DFT results

At the HSE06 level, the indium-iron pair (In_Ga–Fe_Ga) in wurtzite gallium nitride (charge +1, spin 2, about Cs symmetry, nucleus: Ga with 4 N at 1.94 to 1.98 Å, 3.17 Å from the atom with the most spin, mean of 2 alike) (remark: the isotropic part lacks core polarization) shows an isotropic hyperfine parameter a(⁶⁹Ga) of 14.7 MHz and an anisotropic part (A∥ − a_iso)/2 of the ⁶⁹Ga hyperfine interaction of 1.00 MHz.